[r2SCAN] orthorhombic Hf-Pd compound HfPd (space group Cmcm, no. 63): width of the spectral range with hyperbolic behavior = 0.00 eV, metric chroma (C*) = 8, CIELAB L* = 78, CIE a* = -1, b* component in CIE L*a*b* color space = 8, lowest of the three principal plasma energies = 3.45 eV
[HSE06] monoclinic La3SbO3 (space group C2/m, no. 12): magnetization M = 0.00 μB/atom
[r2SCAN] orthorhombic scandium gallium sulfide (Sc3GaS) (space group Pnma, no. 62): mean atomic volume = 19.9 Å^3/atom
[HSEsol] tetragonal copper cadmium gallium telluride (CuCd2GaTe4) (space group I-4, no. 82): magnetization M = 0.00 μB/atom